Q: What does rev-vdW-DF2 give for monoclinic TiAl<sub>5</sub> (space group C2/m) (remark: doubtful: it includes the strain energy of another functional's geometry)?
A: The formation energy is -0.15 eV/atom.

Task: estimate the r2SCAN-L result for AgAu5Ge2 (space group Amm2) (remark: doubtful: it includes the strain energy of another functional's geometry).
Answer: formation energy 0.15 eV/atom

Task: estimate the PET-OMat-S (machine-learned potential) result for orthorhombic Sr<sub>2</sub>Pd<sub>3</sub>P<sub>3</sub> (space group Immm).
Answer: formation energy -0.92 eV/atom

Q: What does r2SCAN give for rhombohedral Hf<sub>3</sub>Nb<sub>3</sub>SnSi (space group R-3)?
A: The formation energy is -0.27 eV/atom.